Computed values

rev-vdW-DF2 run on (101)-oriented alpha-cristobalite SiO₂ with 4.9 Q3 Si-OH surface sites per nm², band of the Si-O stretch of O bonded to Hf and Si (one mode per cell) at the reacting site after the step O-H* + HfCp(NMe2)3 → O-Hf(NMe2)3* + CpH, simulation cell of 1.6 nm² (remark: the product may have lower forms) finished: mean internuclear distance r of the bonds taking part in the stretch = 1.604 angstrom
PBEsol run on β-Si₃N₄(0001) with 6.0 NH₂/nm² and 6.0 NH/nm², band of the symmetric N-H stretch of weakly hydrogen-bonded NH2 bonded to Si (one mode per cell) at the reacting site after the step N-H* + RuCp2 → N-Ru(C5H5)* + CpH, simulation cell of 1.5 nm² (remark: the product may have lower forms) finished: mean internuclear distance r of the bonds taking part in the stretch = 1.026 angstrom
rev-vdW-DF2 run on bare Si(001) slab with the (2×1) reconstruction, band of the Ge-B stretch of BH2 bonded to two Ge (the lower in wavenumber of 2 such; one mode per cell) at the reacting site after the step BH3(g) → BH2* + H* (at the two atoms of one dimer (bare Ge and bare Ge)), simulation cell of 2.4 nm² (remark: the product may have lower forms) finished: mean internuclear distance r of the bonds taking part in the stretch = 2.225 angstrom